{"formula": "monoclinic HfO2", "sg": "P21/c", "case": "Y on Hf's site next to Zr on Hf's site, charge 0, spin 1/2, about C1 symmetry, nucleus: O with 3 Hf at 2.05 to 2.17 Å, 2.62 Å from the atom with the most spin", "xc": "r²SCAN on HSE06 geometries", "CQ(¹⁷O) [MHz]": -1.69, "N↑ − N↓ in the atom's Voronoi cell [electrons]": 0.111}